DFT results

Formula  Space group  Case  Functional  Remark  ε_s  observed
AgZnGaS3  Cm  -  PBEsol  doubtful  10.0  -
lithium cesium sulfate  F-43m, no. 216  -  r2SCAN+D4  -  5.3  -
ZnAlBO4  I-4, no. 82  external pressure of 4 GPa  r²SCAN  -  6.6  -
CaPdF6  Fm-3m  on the lattice of SrPdF6  r²SCAN  -  6.7  -
strontium molybdate  C2/c, no. 15  at the lattice parameters of HgMoO4  PBEsol  -  21.8  unstrained SrMoO4 (I41/a): static permittivity 9.49 (ceramic, microwave frequency)
tetragonal barium peroxide  -  -  r2SCAN+D3(BJ)-ATM  -  13.6  static permittivity 10.7 (C11, at 2 MHz)
K2InH5  P4/mmm, no. 123  -  PBEsol  -  11.5  -
ordered Mg0.5Cd0.5S0.25Se0.75  P3m1, no. 156  -  PBEsol  doubtful  8.7  -
PbGe2F6  C2/m, no. 12  -  PBEsol  -  17.8  -
Fr2PdH6  Fm-3m, no. 225  external pressure of 1 GPa  r²SCAN  -  5.4  -
CaAl2TiO6  R3  -  r²SCAN  -  15.3  -
K2PtCl6-type rubidium hexachlorotitanate  -  -  r²SCAN  -  6.9  -
Li2SiS3  Cmc21  at 4 GPa  PBEsol  -  6.8  -
Cd2MgS2Te  Imm2, no. 44  -  PBEsol  doubtful  9.5  -
ordered LiScSe1.5Te0.5  C2, no. 5  -  PBEsol  -  8.3  -
PbCd3TeSSe2  Cm, no. 8  -  r²SCAN  -  12.3  -